| formula | system | functional | remark | surface energy (mean of both faces, relative to the crystal and free H2O at 0 K) [J/m2] | energy change from the bare film (per H2O taken up, negative if favorable) [eV] |
|---|---|---|---|---|---|
| a free-standing (010) film of 8 cation layers cut from polar orthorhombic (Pca21) Hf0.5Zr0.5O2 | polar axis c, Hf and Zr in alternate planes, with 2 H2O taken up on each face per 27 Å² cell | LDA on r²SCAN+rVV10 geometries | the same calculation in r2SCAN+rVV10 missed its lab check | -0.42 | -2.026 |
| unsupported (001) nanosheet comprising 6 cationic layers of antipolar Pbca-ZrO2 | indexed on a 10.1 × 5.3 × 5.1 Å cell, with 2 H2O taken up on each face per 53 Å² cell | PBEsol on r²SCAN+rVV10 geometries | the same calculation in r2SCAN+rVV10 missed its lab check | 0.44 | -2.052 |
| a free-standing (101) film of 5 cation layers cut from tetragonal (P42/nmc) HfO2 | indexed on a 3.6 × 3.6 × 5.2 Å cell, with 4 H2O taken up on each face per 45 Å² cell | r²SCAN on r²SCAN+rVV10 geometries | the same calculation in r2SCAN+rVV10 missed its lab check; it may have no barrier to the lower form; only metastable | -0.38 | -1.179 |